First-principles data

Formula & Case & Theory & Mean bond length d_Si–As from the defect Si to its 4 nearest As atoms (64-atom host supercell, 1×1×1 k-mesh) [Å] \\
\hline
CuAu-type InGaAs2 & silicon-on-indium substitution paired with a missing indium atom (SiIn–VIn), layer-by-layer In/Ga ordering on (001) in place of the nearly random real alloy, charge q = -1, Cs-symmetric & HSE06 at r2SCAN's lattice & 2.429 \\